{"formula": "Cs2MgPbP2", "sg": "P-4m2", "xc": "DFT-PBEsol", "mean atomic volume [Å^3/atom]": 31.4}
{"formula": "LT-HfMo2O8", "xc": "DFT-PBEsol", "mean atomic volume [Å^3/atom]": 17.8}